Calculated properties

With one-shot HSE06 on r2SCAN+rVV10 orbitals and geometries, we obtain for a polar o-phase (Pca21) ZrO2 (111) film with 6 layers of metal ions and vacuum on both sides (polar axis c, with 1 × (OH⁻ added on the positive face and H⁺ added on the negative face), doped with 1 Ge for Zr per 46 Å² cell, dopants in the outermost cation layer at the polarization's negative face) (remark: not checked against measurements; includes a lasting rearrangement of the host; sensitive to the arrangement of H; the k-mesh can miss a band edge) an ionization energy I at the face with positive polarization charge of 7.29 eV, an ionization potential of the negatively polarized surface of 7.06 eV, an electron affinity E_vac − EC on the side with positive bound polarization charge of 2.20 eV, an Eea (negatively polarised face) of 1.97 eV and a calculated bandgap (counting any surface states) of 5.09 eV. With r2SCAN+rVV10, we obtain for a free-standing HfO2 slab (parent phase: monoclinic P21/c, orientation: (001), cation layers: 6) (2×1 cell, bare, 1 Ce_Hf per 53 Å² cell, dopants in the second cation layer) (remark: not checked against measurements; the k-mesh can miss a band edge) an IE (dopant-side face) of 7.38 eV, a VBM depth below the far-side vacuum level of 7.40 eV, an electron affinity (EA) at the face closest to the dopants of 5.46 eV, a χ (surface far from the dopants) of 5.48 eV and a calculated bandgap (counting any surface states) of 1.92 eV. With one-shot HSE06 on r2SCAN+rVV10 orbitals and geometries, we obtain for a free-standing (101) slab of tetragonal (P42/nmc) Hf0.5Zr0.5O2 with 6 cation layers (indexed on the 3.6 × 3.6 × 5.2 Å cell, Hf and Zr in alternate planes, clean, 1 Ca-for-Hf substitution and 1 O vacancy per surface cell of 45 Å², dopants in the middle layers) (remark: not checked against measurements; the doped film is only metastable; the k-mesh can miss a band edge) an ionization energy of the surface with the higher vacuum level of 7.89 eV, an ionization potential (IP) at the face with the lower vacuum level of 7.56 eV, a depth of the conduction band minimum below the higher of the two surface vacuum levels of 2.37 eV, an electron affinity (E_vac − EC), lower-E_vac surface of 2.04 eV and a calculated bandgap (counting any surface states) of 5.52 eV. With r2SCAN+rVV10, we obtain for a free-standing (110) slab of tetragonal (P42/nmc) Hf0.5Zr0.5O2 with 6 cation layers (hkl for a 3.6 × 3.6 × 5.2 Å cell, Hf/Zr planes alternating, 1 × (O → 2 Cl) per face per 26 Å²) (remark: not checked against measurements; the film left that phase as it relaxed, and what it became depends on the search; the k-mesh can miss a band edge) an ionization energy of the surface with the higher vacuum level of 8.35 eV, an ionization potential (IP) at the face with the lower vacuum level of 8.24 eV, a depth of the conduction band minimum below the higher of the two surface vacuum levels of 5.02 eV and an electron affinity (E_vac − EC), lower-E_vac surface of 4.92 eV. With one-shot HSE06 on r2SCAN+rVV10 orbitals and geometries, we obtain for a free-standing ZrO2 slab (parent phase: monoclinic P21/c, orientation: (001), cation layers: 6) (2×1 cell, bare, 1 Mg_Zr + 1 V_O per 54 Å² cell, dopants in the second cation layer) (remark: not checked against measurements; the k-mesh can miss a band edge) an IE (dopant-side face) of 8.75 eV, a VBM depth below the far-side vacuum level of 8.87 eV, an electron affinity (EA) at the face closest to the dopants of 3.20 eV, a χ (surface far from the dopants) of 3.32 eV and a calculated bandgap (counting any surface states) of 5.55 eV. Calculations on a free-standing 4-cation-layer (0001) slab of hexagonal P-3m1 La2O3 (indices based on a 3.9 × 3.9 × 6.1 Å unit cell, -2% in-plane biaxial strain, no adsorbates) with r2SCAN+rVV10 (remark: not checked against measurements; the k-mesh can miss a band edge) yield a mean IE of the two faces of 6.06 eV, an E_vac − E_CBM averaged over both faces of 1.55 eV and a calculated bandgap (counting any surface states) of 4.51 eV. With one-shot HSE06 on r2SCAN+rVV10 orbitals and geometries, we obtain for a polar o-phase (Pca21) ZrO2 (101) film with 8 layers of metal ions and vacuum on both sides (polar axis along c, 3 O replaced by NH on each surface per 37 Å² cell) (remark: this method missed its lab check; it may have no barrier to the lower form; sensitive to the arrangement of H; only metastable; the k-mesh can miss a band edge) an IP (bulk VBM, P⁺ surface) of 5.85 eV and an ionisation energy I from bulk Ev at the surface with negative bound charge of 7.39 eV. Calculations on an isolated slab of 6 cation layers cleaved from bulk rutile TiO2 (P42/mnm) along the (110) plane (2×1, no adsorbates, 2 Ga_Ti + 1 V_O / 38 Å², dopants mid-film) with one-shot HSE06 on r2SCAN+rVV10 orbitals and geometries (remark: not checked against measurements; the k-mesh can miss a band edge) yield an ionization energy of the surface with the higher vacuum level of 8.43 eV and an ionization potential (IP) at the face with the lower vacuum level of 8.06 eV. Calculations on a free-standing (112) slab of tetragonal (P42/nmc) HfO2 with 8 cation layers (indices referred to a 3.6 × 3.6 × 5.2 Å cell, 1 O adsorbed as peroxide per 36 Å² surface cell on each side) with HSE06 on r2SCAN+rVV10 geometries (remark: this method missed its lab check; the k-mesh can miss a band edge) yield an ionization energy from the bulk VBM averaged over both surfaces of 8.32 eV. With one-shot HSE06 on r2SCAN+rVV10 orbitals and geometries, we obtain for a polar o-phase (Pca21) Hf0.5Zr0.5O2 (001) film with 6 layers of metal ions and vacuum on both sides (c as polar axis, alternating Hf and Zr planes, 1×2 cell, positive face terminated by 2 OH⁻ and negative face by 2 H⁺, 1 Ba for Hf with 1 O vacancy per cell of 53 Å², dopants in the mid-slab layers) (remark: not checked against measurements; sensitive to the arrangement of H; the k-mesh can miss a band edge) an ionization energy I at the face with positive polarization charge of 7.23 eV, an ionization potential of the negatively polarized surface of 6.69 eV, an electron affinity E_vac − EC on the side with positive bound polarization charge of 2.05 eV, an Eea (negatively polarised face) of 1.50 eV and a calculated bandgap (counting any surface states) of 5.18 eV. With one-shot HSE06 on r2SCAN+rVV10 orbitals and geometries, we obtain for a freestanding Al2O3 thin film with (001) surfaces and 5 cation layers derived from the bulk θ structure (C2/m) (indices based on a 11.8 × 2.9 × 5.6 Å unit cell, bare surfaces) (remark: this method missed its lab check; the k-mesh can miss a band edge) a bulk-referenced IP of the surface with the higher vacuum energy of 10.97 eV. Calculations on a free-standing (110) film of 6 cation layers cut from rutile (P42/mnm) TiO2 (2×1 cell, bare, doped with 2 Dy for Ti and 1 O vacancy per 38 Å² cell, dopants in the second cation layer) with one-shot HSE06 on r2SCAN+rVV10 orbitals and geometries (remark: not checked against measurements; the k-mesh can miss a band edge; 4f levels left out) yield an IE (dopant-side face) of 8.63 eV and a VBM depth below the far-side vacuum level of 8.37 eV. Calculations on a free-standing (101) slab of tetragonal (P42/nmc) ZrO2 with 6 cation layers (indexed on a 3.6 × 3.6 × 5.2 Å cell, with 2 H2O taken up on each face, doped with 1 Ti for Zr per 45 Å² cell, dopants in the middle layers) with one-shot HSE06 on r2SCAN+rVV10 orbitals and geometries (remark: not checked against measurements; sensitive to the arrangement of H; the k-mesh can miss a band edge) yield a mean IE of the two faces of 7.64 eV, an E_vac − E_CBM averaged over both faces of 2.15 eV and a calculated bandgap (counting any surface states) of 5.49 eV. With r2SCAN+rVV10, we obtain for a free-standing wurtzite (P6_3mc) AlN(0001) slab with 7 cation layers (2 × 2, OH⁻ and H⁺ adsorbed on the positive and negative faces respectively, 3 of each per cell, 1 Y for Al per 33 Å² cell in the middle layers) (remark: not checked against measurements; sensitive to the arrangement of H; the k-mesh can miss a band edge) an ionization energy I at the face with positive polarization charge of 5.38 eV, an ionization potential of the negatively polarized surface of 3.69 eV, an electron affinity E_vac − EC on the side with positive bound polarization charge of 2.47 eV, an Eea (negatively polarised face) of 0.79 eV and a calculated bandgap (counting any surface states) of 2.91 eV. Calculations on a free-standing (001) film of 6 cation layers cut from monoclinic (P21/c) ZrO2 (2×1 cell, bare, doped with 1 Sr for Zr and 1 O vacancy per 54 Å² cell, dopants in the second cation layer) with one-shot HSE06 on r2SCAN+rVV10 orbitals and geometries (remark: not checked against measurements; the k-mesh can miss a band edge) yield an IE (dopant-side face) of 7.84 eV, a VBM depth below the far-side vacuum level of 8.86 eV, an electron affinity (EA) at the face closest to the dopants of 2.45 eV, a χ (surface far from the dopants) of 3.48 eV and a calculated bandgap (counting any surface states) of 5.39 eV. Calculations on a free-standing ZrO2 slab (parent phase: monoclinic P21/c, orientation: (001), cation layers: 6) (2×1, no adsorbates, 2 Sc_Zr + 1 V_O / 54 Å², dopants mid-film) with r2SCAN+rVV10 (remark: not checked against measurements; the doped film is only metastable; the k-mesh can miss a band edge) yield an ionization energy of the surface with the higher vacuum level of 8.12 eV, an ionization potential (IP) at the face with the lower vacuum level of 7.87 eV, a depth of the conduction band minimum below the higher of the two surface vacuum levels of 4.13 eV, an electron affinity (E_vac − EC), lower-E_vac surface of 3.88 eV and a calculated bandgap (counting any surface states) of 3.99 eV. With r2SCAN+rVV10, we obtain for a polar o-phase (Pca21) Hf0.5Zr0.5O2 (111) film with 6 layers of metal ions and vacuum on both sides (polar axis c, Hf and Zr in alternate planes, with 1 × (OH⁻ added on the positive face and H⁺ added on the negative face), doped with 1 Si for Hf per 45 Å² cell, dopants in the outermost cation layer at the polarization's negative face) (remark: not checked against measurements; includes a lasting rearrangement of the host; sensitive to the arrangement of H; the k-mesh can miss a band edge) an ionization energy I at the face with positive polarization charge of 6.57 eV, an ionization potential of the negatively polarized surface of 6.83 eV, an electron affinity E_vac − EC on the side with positive bound polarization charge of 2.75 eV, an Eea (negatively polarised face) of 3.00 eV and a calculated bandgap (counting any surface states) of 3.83 eV. Calculations on an isolated slab of 4 cation layers cleaved from bulk rutile GeO2 (P42/mnm) along the (110) plane (double-sided adsorption, 2 HCl per side per (2×1) cell of 36 Å²) with one-shot HSE06 on r2SCAN+rVV10 orbitals and geometries (remark: not checked against measurements; sensitive to the arrangement of H; the k-mesh can miss a band edge) yield a mean IE of the two faces of 6.96 eV, an E_vac − E_CBM averaged over both faces of 4.83 eV and a calculated bandgap (counting any surface states) of 2.12 eV. With one-shot HSE06 on r2SCAN+rVV10 orbitals and geometries, we obtain for an unsupported (110) nanosheet of 10 cation layers taken from cubic rock-salt GaN (Fm-3m) (double-sided adsorption, 3 H2O per side per (2×2) cell of 50 Å²) (remark: this method missed its lab check; the film's outer layers changed phase; sensitive to the arrangement of H; the k-mesh can miss a band edge) an ionization energy from the bulk VBM averaged over both surfaces of 4.29 eV. With r2SCAN+rVV10, we obtain for a free-standing 6-cation-layer (0001) slab of hexagonal P-3m1 La2O3 (indexed on a 3.9 × 3.9 × 6.1 Å cell, 2×2 cell, bare, doped with 1 Si for La and 1 N for O per 53 Å² cell, dopants in the middle layers) (remark: not checked against measurements; the k-mesh can miss a band edge) an ionization energy of the surface with the higher vacuum level of 5.25 eV, an ionization potential (IP) at the face with the lower vacuum level of 4.95 eV, a depth of the conduction band minimum below the higher of the two surface vacuum levels of 1.48 eV, an electron affinity (E_vac − EC), lower-E_vac surface of 1.17 eV and a calculated bandgap (counting any surface states) of 3.77 eV. With one-shot HSE06 on r2SCAN+rVV10 orbitals and geometries, we obtain for a free-standing ZrO2 slab (parent phase: monoclinic P21/c, orientation: (001), cation layers: 6) (2×1, no adsorbates, 2 Gd_Zr + 1 V_O / 54 Å², dopants mid-film) (remark: not checked against measurements; includes the doped film's leaving its phase; the k-mesh can miss a band edge; 4f levels left out) a mean IE of the two faces of 8.83 eV, an E_vac − E_CBM averaged over both faces of 3.38 eV and a calculated bandgap (counting any surface states) of 5.45 eV. Calculations on a free-standing (001) film of 6 cation layers cut from polar orthorhombic (Pca21) ZrO2 (polar axis c, 1×2 cell, with 2 × (OH⁻ added on the positive face and H⁺ added on the negative face), doped with 1 Be for Zr and 1 O vacancy per 53 Å² cell, dopants in the outermost cation layer at the polarization's positive face) with one-shot HSE06 on r2SCAN+rVV10 orbitals and geometries (remark: not checked against measurements; includes a lasting rearrangement of the host; sensitive to the arrangement of H; the k-mesh can miss a band edge) yield an ionization energy I at the face with positive polarization charge of 7.58 eV, an ionization potential of the negatively polarized surface of 6.46 eV, an electron affinity E_vac − EC on the side with positive bound polarization charge of 2.41 eV, an Eea (negatively polarised face) of 1.30 eV and a calculated bandgap (counting any surface states) of 5.17 eV. Calculations on a free-standing (100) film of 6 cation layers cut from polar orthorhombic (Pca21) ZrO2 (polar axis c, 1×2 cell, bare, doped with 2 Dy for Zr and 1 O vacancy per 51 Å² cell, dopants in the outermost cation layer) with r2SCAN+rVV10 (remark: not checked against measurements; the doped film is only metastable; the k-mesh can miss a band edge; 4f levels left out) yield an IE (dopant-side face) of 6.55 eV, a VBM depth below the far-side vacuum level of 7.58 eV, an electron affinity (EA) at the face closest to the dopants of 2.53 eV, a χ (surface far from the dopants) of 3.57 eV and a calculated bandgap (counting any surface states) of 4.01 eV. With r2SCAN+rVV10, we obtain for a free-standing Hf0.5Zr0.5O2 slab (parent phase: monoclinic P21/c, orientation: (001), cation layers: 6) (Hf and Zr in alternate planes, 2×1 cell, bare, doped with 1 Ge for Hf per 53 Å² cell, dopants in the outermost cation layer at the face with the lower vacuum level before doping) (remark: not checked against measurements; includes a lasting rearrangement of the host; the k-mesh can miss a band edge) an IE at the face with the higher vacuum level in the undoped film of 7.53 eV, a vacuum level minus VBM at the face whose vacuum level was lower before doping of 7.73 eV, an electron affinity on the side that had the higher vacuum level in the undoped film of 3.72 eV, an EA of the face with the lower vacuum level before doping of 3.93 eV and a calculated bandgap (counting any surface states) of 3.81 eV.